Computed values

crystal; symmetry; system; functional; nearest-neighbour distance dNN of Na (neighbour: Ga), charge -2 [angstrom]; distance of the Na atom from the lattice site, charge -2 [angstrom]
zinc-blende GaSb; F-43m; Na on Ga's site; r2SCAN+rVV10; 2.87; 2.35